Computed values

compound; symmetry; case; functional; remark; average DOS within approximately ±0.2 eV of the Fermi level [states/eV per atom]
TiIr2Ga; I4/mmm; (100) surface, 6.1 Å film; BLYP; -; 0.916
CoAuSn4; -; (10-10) film, about 8 Å thick ({211} on the underlying cubic axes), with Sb for the outermost Sn; DFT-PBEsol; doubtful: a label or description may not fit the structure that was computed; 0.554
Al2 Pt1 Sr1; R-3m; (11-20) facet, film 10.8 angstroms in thickness; DFT (LDA); doubtful; 0.753
Ni1 Ru3 Y4; I4/mmm; -; DFT-HSE06; -; 0.448
Rh1 Y1 Zn1; -; slab cut parallel to the (10-10) plane, thickness: approx. 12 Å, indexing: ordered cell; BEEF-vdW; -; 0.417
In1 Ru1 Zr1; Cmcm; (010) facet, film 11.8 angstroms in thickness; DFT-PBEsol; -; 0.822
Fe1 Hf2 V3; P63/mmc; (10-10) facet, film 8.9 angstroms in thickness; DFT-PBEsol; -; 1.291
Pt1 Rh1 Ru2; P4mm; (110) facet, film 5.7 angstroms in thickness; DFT-PBEsol; -; 1.401